Simulation summary

crystal & symmetry & method & volume per atom [Å3/atom] \\
\hline
TlBGaAl$_{2}$As$_{5}$ & R3m & r2SCAN & 22.4 \\